Computed values

Ta2V3Si [P63/mmc] by PBEsol + spin-orbit coupling => plasma energy 3.4 eV, root mean square Fermi speed 0.27 ×10⁶ m/s, coupling weighted logarithmic mean phonon energy 20 meV, coupling weighted root mean square phonon energy 24 meV, lambda times mean square phonon energy 440 meV², phonon energy below which half of lambda lies 23 meV
Cr(PO4)F [C2/c, no. 15], evaluated at temperature T = 300 K by r2SCAN+U => frequency below which heat is carried in 100 nm grains (50%) 110 cm-1, frequency below which heat is carried in 100 nm grains (90%) 333 cm-1
CaSnRuO6 [P-31c, no. 163] by r²SCAN => mean phonon frequency (Ca) 189 cm-1, mean phonon frequency (Sn) 178 cm-1, mean phonon frequency (Ru) 253 cm-1, mean phonon frequency (O) 419 cm-1
c-BAs, hole carriers by HSE06 + spin-orbit coupling => highest power factor over relaxation time (with a coefficient of at least 100 microvolt per K, 300 K) 7.1 ×10¹⁰ W/(m K² s), highest power factor over relaxation time (with a coefficient of at least 100 microvolt per K, 600 K) 29 ×10¹⁰ W/(m K² s)